Calculated properties

Compound  Symmetry  Case  Theory  Result
BaCa₃Se₄  Pm3̄m  -  r²SCAN  ΔEf -2.2 eV per atom
As₃Ba₄PZn₂  Cm  -  r²SCAN  electron effective mass m* 0.50 m_e
Au₂BaGa₂Sn₄Sr  Amm2  -  PET-OMat-S (machine-learned potential)  ΔEf -0.5 eV per atom
Pd5Ge  C2/m  on the lattice of Cu5Ge  BEEF-vdW  N(E) within ~0.2 eV of EF 0.689 states/eV per atom